First-principles data

## electron ionization of gaseous WF<sub>5</sub>(NCO) with neutral loss of WF<sub>5</sub> to leave NCO⁺ and 2 free electrons
r2SCAN-D4//ωB97X-D3(BJ) results
remark: not checked against measurements
0 K thermochemical limit for the reaction: 15.79 eV

## gas-phase DEA reaction IrI4 + e⁻ → IrI3 + I⁻
CCSD(T)//ωB97X-D3(BJ) results
remark: not checked against measurements; a ground state's spin is unsure
0 K thermochemical limit for the reaction: -1.14 eV

## gas-phase DEA channel RuCl2(CO)2 + e⁻ → RuCl2(CO)⁻ + CO
r2SCAN-D4//ωB97X-D3(BJ) results
remark: not checked against measurements
0 K thermochemical limit for the reaction: -1.22 eV

## reaction Co(SiCl<sub>3</sub>)(CO)<sub>2</sub>(g) + e⁻ → Co(SiCl<sub>3</sub>)(CO)⁻(g) + CO⁺(g) + e⁻
PBE0-D3(BJ)//ωB97X-D3(BJ) results
remark: not checked against measurements; a ground state's spin is unsure
0 K thermochemical limit for the reaction: 12.89 eV

## gas-phase reaction e + SiN → N⁺ + Si + 2e, parent molecule: silicon mononitride
B2GP-PLYP-D3(BJ)//ωB97X-D3(BJ) results
remark: not checked against measurements
0 K thermochemical limit for the reaction: 18.78 eV

## gas-phase DEA reaction IrCl3(NH2) + e⁻ → IrCl2(NH2)⁻ + Cl
r2SCAN-D4//ωB97X-D3(BJ) results
remark: not checked against measurements
0 K thermochemical limit for the reaction: 0.54 eV

## dissociative electron attachment to gas-phase MoOI<sub>2</sub> yielding I⁻ and MoOI
B2GP-PLYP-D3(BJ)//ωB97X-D3(BJ) results
remark: not checked against measurements
0 K thermochemical limit for the reaction: 0.39 eV

## the gas-phase ion-pair formation e⁻ + SeH(SMe) → Se(SMe)⁺ + H⁻ + e⁻
r2SCAN-D4//ωB97X-D3(BJ) results
remark: not checked against measurements
0 K thermochemical limit for the reaction: 10.46 eV